HSE06 hybrid DFT predicts that HfWCu4 (F-43m) has a density of states within about 0.2 eV of the Fermi level of 0.473 states/eV per atom, a spin polarisation near the Fermi level of -31.76 % and a largest spin moment on one atom of 1.959 μB.